Simulation summary

| compound | symmetry | method | result |
|---|---|---|---|
| CaGaC3 | P6/mmm | r2SCAN, from the optical spectrum | plasma energy of the free electrons 3.89 eV |
| BeAuScS3 | P-3m1 | DFT (r2SCAN) | energy of formation -1.3 eV/atom |
| SrGeTeO6 | P312 | DFT (r2SCAN) | density 5.24 g/cm³; energy above competing phases -58 meV/atom; cohesive energy 4.75 eV/atom |
| CsZnAs | Cmce | DD-RSH-CAM with spin-orbit coupling | theoretical excess of the least direct gap over the band gap by DD-RSH-CAM 0.00 eV |
| Hf5GaSn3 | P63/mcm | DFT (r2SCAN) | density 11.77 g/cm³; energy above competing phases -57 meV/atom; cohesive energy 5.47 eV/atom; states at Fermi level 0.53 per eV per atom |
| AsOBr | P2_1/m | r2SCAN+rVV10 | density 4.36 g/cm³; energy above competing phases 82 meV/atom; cohesive energy 3.32 eV/atom |
| RbAgSb2Te4 | R-3m | r2SCAN, of the electrons alone | birefringence 1.723; refractive index 4.280 |
| Pt2InBi | P-6m2 | DFT (r2SCAN) | net moment 0.0 μB/atom |